With HSE06 hybrid DFT, we obtain for Li$_{2}$RaGeTeSe$_{3}$ (Cm) a density of 4.955 g/cc, an average nearest-neighbor distance of 2.574 angstrom, a lattice constant a of 8.825 angstrom, a length of lattice vector b of 9.965 angstrom, a unit cell dimension c of 6.724 angstrom and a lattice angle β of the conventional cell of 129.9 deg.
In experiments on AgZnPS4 (orthorhombic, Pna21), the density is 3.829 g/cm³ (calculated from X-ray cell). Calculations on AgZnPS$_{4}$ (I$\bar{4}$) with DFT (PBEsol) yield a density of 3.691 g/cc, an average nearest-neighbor distance of 2.158 angstrom, a lattice constant a of 5.672 angstrom, a unit cell dimension c of 9.298 angstrom and a mean nearest-neighbour distance of S of 2.059 angstrom.
With r2SCAN meta-GGA, we obtain for Ca3Mg3Ni4O12 (Cmmm) a density of 4.250 g/cc, an average nearest-neighbor distance of 1.944 angstrom, a lattice constant a of 5.125 angstrom, a length of lattice vector b of 18.43 angstrom, a unit cell dimension c of 5.128 angstrom and a mean nearest-neighbour distance of Ca of 2.286 angstrom.
With r2SCAN meta-GGA, we obtain for In$_{5}$GaAl$_{2}$N$_{4}$P$_{4}$ (Pm) a density of 4.952 g/cc, an average nearest-neighbor distance of 2.121 angstrom, a lattice constant a of 6.484 angstrom, a length of lattice vector b of 3.728 angstrom, a unit cell dimension c of 12.36 angstrom and a lattice angle β of the conventional cell of 99.96 deg.
Calculations on Pt$_{4}$NiAl$_{4}$Co (Amm2) with r2SCAN meta-GGA yield a density of 12.20 g/cc, an average nearest-neighbor distance of 2.608 angstrom, a lattice constant a of 3.599 angstrom, a length of lattice vector b of 3.859 angstrom, a unit cell dimension c of 19.71 angstrom and an average bond length from Al to its 14 closest atoms of 2.821 angstrom.
With HSE06 hybrid DFT, we obtain for BaAu2SnSe3S (P1) a density of 6.436 g/cc, an average nearest-neighbor distance of 2.511 angstrom, a lattice constant a of 6.864 angstrom, a length of lattice vector b of 6.763 angstrom, a unit cell dimension c of 6.750 angstrom and an average bond length from S to its 2 closest atoms of 2.375 angstrom.
Calculations on HfTi3V2Si4Ge2 (Pmm2) with DFT (PBEsol) yield a density of 6.500 g/cc, an average nearest-neighbor distance of 2.544 angstrom, a lattice constant a of 3.577 angstrom, a length of lattice vector b of 4.343 angstrom, a unit cell dimension c of 11.21 angstrom and an average bond length from Ti to its 12 closest atoms of 2.781 angstrom.
With HSE06+D3, we obtain for Ca6S2OCl6 (P-31m) a density of 2.390 g/cc, an average nearest-neighbor distance of 2.672 angstrom, a lattice constant a of 6.857 angstrom, a unit cell dimension c of 9.099 angstrom, an average bond length from S to its 6 closest atoms of 2.812 angstrom and an average bond length from O to its 6 closest atoms of 2.626 angstrom.
With rev-vdW-DF2, we obtain for Sb$_{2}$TeSe$_{4}$ (C2/m) a density of 5.115 g/cc, a lattice angle β of the conventional cell of 101.6 deg and an average bond length from Te to its 2 closest atoms of 2.841 angstrom.
With r2SCAN meta-GGA, we obtain for Ti2TaSiGe5 (C2) a density of 7.934 g/cc, an average nearest-neighbor distance of 2.637 angstrom, a lattice constant a of 4.897 angstrom, a length of lattice vector b of 8.460 angstrom, a unit cell dimension c of 6.749 angstrom and a lattice angle β of the conventional cell of 90.04 deg.
With HSE06 hybrid DFT, we obtain for K$_{2}$In$_{2}$I$_{5}$Br (P1) a density of 3.823 g/cc, an average nearest-neighbor distance of 3.025 angstrom, a lattice constant a of 8.304 angstrom, a length of lattice vector b of 8.427 angstrom, a unit cell dimension c of 8.623 angstrom and an average bond length from I to its 4 closest atoms of 3.396 angstrom.
With r2SCAN meta-GGA, we obtain for Cd$_{2}$HgTe$_{3}$ (Cmc2$_{1}$) a density of 6.320 g/cc, an average nearest-neighbor distance of 2.840 angstrom, a lattice constant a of 13.90 angstrom, a length of lattice vector b of 8.027 angstrom, a unit cell dimension c of 7.610 angstrom and an average bond length from Hg to its 4 closest atoms of 2.849 angstrom.
Calculations on Nb$_{4}$NiCu$_{3}$ (Pmm2) with r2SCAN meta-GGA yield a density of 8.642 g/cc, an average nearest-neighbor distance of 2.613 angstrom, a lattice constant a of 2.984 angstrom, a length of lattice vector b of 6.952 angstrom, a unit cell dimension c of 5.752 angstrom and an average bond length from Nb to its 14 closest atoms of 2.916 angstrom.
With r2SCAN meta-GGA, we obtain for NbB$_{4}$ (C2/m) a density of 4.960 g/cc, an average nearest-neighbor distance of 1.905 angstrom and an average bond length from Nb to its 12 closest atoms of 2.340 angstrom.
Calculations on Ni$_{7}$PtAl$_{4}$ (Pm) with r2SCAN meta-GGA yield a density of 8.444 g/cc, an average nearest-neighbor distance of 2.409 angstrom, a lattice constant a of 5.025 angstrom, a length of lattice vector b of 3.778 angstrom, a unit cell dimension c of 7.395 angstrom and a lattice angle β of the conventional cell of 90.65 deg.
Calculations on ordered In$_{0.875}$Ga$_{0.125}$S (Cm) with rev-vdW-DF2 yield a density of 4.542 g/cc, an average nearest-neighbor distance of 2.505 angstrom, a lattice constant a of 32.73 angstrom, a length of lattice vector b of 3.855 angstrom, a unit cell dimension c of 6.688 angstrom and a lattice angle β of the conventional cell of 101.8 deg.